DFT results

At the AM05 level, SbO in Pm-3m, No. 221 (remark: doubtful) shows a density of states within about 0.2 eV of the Fermi energy of 0.226 states/eV per atom.
At the vdW-DF-cx level, a two-dimensional structure of Sn4S5Te2Se (+1% biaxial strain in its plane) shows a density of states within about 0.2 eV of the Fermi energy of 0.151 states/eV per atom.
At the LDA level, Al2SbI in P-6m2 shows a density of states within about 0.2 eV of the Fermi energy of 0.397 states/eV per atom.
At the PBE+D3(BJ) level, TaMoSe2Te2 in P3m1, No. 156 shows a density of states within about 0.2 eV of the Fermi energy of 0.540 states/eV per atom, an unscreened plasma energy averaged over polarisation directions of 1.585 eV, an unscreened plasma energy in the basal plane of 1.932 eV, a bare c-axis plasma frequency ω_p,c of 0.275 eV, a direction-averaged ρλ of 33.20 10⁻¹⁶ Ω m² and a (ρλ)_ab of 22.57 10⁻¹⁶ Ω m².
At the r²SCAN level, PtCoO2 delafossite (-4.5% uniaxial strain along [11-20], other dimensions held) shows a density of states within about 0.2 eV of the Fermi energy of 0.132 states/eV per atom and a uniaxial normal stress (compression negative) of -20.66 GPa.
At the PBEsol level, Ba2SnPbO6 in P4/mmm, No. 123 (remark: doubtful) shows a density of states within about 0.2 eV of the Fermi energy of 0.046 states/eV per atom.
According to WC, WP2 in C2/m (-1.5% biaxial strain in the (001) plane) has a density of states within about 0.2 eV of the Fermi energy of 0.259 states/eV per atom.
At the r²SCAN level, Ta4Ti2N3 in C2/m, No. 12 shows a density of states within about 0.2 eV of the Fermi energy of 0.288 states/eV per atom.
At the LDA level, titanium disulphide in P-3m1, No. 164 shows a density of states within about 0.2 eV of the Fermi energy of 0.211 states/eV per atom and a Fermi-surface average of v_F of 3.772 10⁵ m/s.
According to r²SCAN, Na2MgCd in P6_3/mmc, No. 194 (+3% uniaxial strain along [1-100]) has a density of states within about 0.2 eV of the Fermi energy of 0.478 states/eV per atom.
According to PBE, a two-dimensional structure of niobium(IV) selenide (+1.5% biaxial strain in its plane) has a density of states within about 0.2 eV of the Fermi energy of 0.943 states/eV per atom, a strain energy E_s of 5.418 meV/atom and a mean normal membrane stress (tension positive) of 1.703 N/m.
According to LDA, Ge2Ga2Se5 in P-3m1, No. 164 has a density of states within about 0.2 eV of the Fermi energy of 0.214 states/eV per atom, an elastic constant C11 of 81.57 GPa, an elastic constant C12 of 65.41 GPa, an elastic constant C13 of 26.61 GPa, an elastic constant C33 of 54.63 GPa and an elastic constant C44 of 3.95 GPa.
At the PBE+rVV10L level, NbMo2S3Se3 in P3m1, No. 156 (+2.25% biaxial strain in the (0001) plane) shows a density of states within about 0.2 eV of the Fermi energy of 0.303 states/eV per atom.
According to r²SCAN, W2Co2CuAl3 in Pmmm, No. 47 has a density of states within about 0.2 eV of the Fermi energy of 0.737 states/eV per atom.
According to PBE, Pt3Ni2Ge2Si3 in Cmmm, No. 65 (at 4 GPa) has a density of states within about 0.2 eV of the Fermi energy of 0.409 states/eV per atom.
At the PBE level, NbWO4 in Cmmm, No. 65 (-2.4% uniaxial strain along [100]) (remark: doubtful: the average over energy may be far from the value at the Fermi level itself, and can even change the other way) shows a density of states within about 0.2 eV of the Fermi energy of 0.496 states/eV per atom.